We ran r2SCAN+rVV10 on a gain peak (mostly the antisymmetric deformation of CH3 bonded to C) in the infrared difference spectrum (after less before, reacting groups only, field normal to the surface, 20 cm-1 line width) of the step O-H* + Mo(NtBu)2(NMe2)2 → O-Mo(NtBu)2(NMe2)* + HNMe2 on α-cristobalite SiO2(101) with 4.9 single silanols per nm² (1.6 nm² cell) (remark: such values missed their lab check in r2SCAN+rVV10; the product may have lower forms) and found that its ω$_{harm}$ is 1482 1/cm.

We ran rev-vdW-DF2 on the band of the Si-H stretch of SiH bonded to three Si (one mode per cell) at the reacting site after the step Si-H* + MoO2Cl2 → Si-MoO2Cl* + HCl on dimerized Si(100) slab (2×1 reconstruction, one terminal H per dimer atom) (1.2 nm² surface cell) (remark: the product may have lower forms) and found that its ω$_{harm}$ is 2114 1/cm.